PBEsol gives CoNi4Si10 (Immm) a volume of 12.8 Å³ per atom.